DFT results

We ran Stillinger-Weber (force field) on monoclinic ZnCd2SeTeS (Cc, #9) and found that its transverse speed of sound in a polycrystal is 2.352 km/s and its elastic Debye temperature is 260.6 K.